Calculated properties

| Formula | Case | Theory | Remark | Fermi-level density of states of cation layer 1 [per eV per cation] | Fermi-level density of states of cation layer 2 [per eV per cation] | Fermi-level density of states of cation layer 3 [per eV per cation] | Fermi-level density of states of cation layer 4 [per eV per cation] | Fermi-level density of states of cation layer 5 [per eV per cation] | Fermi-level density of states of cation layer 6 [per eV per cation] |
|---|---|---|---|---|---|---|---|---|---|
| short-circuited Ru(0001)/Hf0.5Zr0.5O2(111)/Ru(0001) capacitor with a polar Pca2_1 film | 6 cation planes thick, ordered alloy, hcp Ru strained to fit the film, abrupt single-domain model, polarization counted from cubic fluorite, with 1/4 O removed for each outermost cation at its top interface, polarized toward the top interface, planes counted from the interface that the polarization points away from | r2SCAN+rVV10 | not checked against measurements | 0.099 | 0.0057 | 0.00030 | 0.00040 | 0.0084 | 0.17 |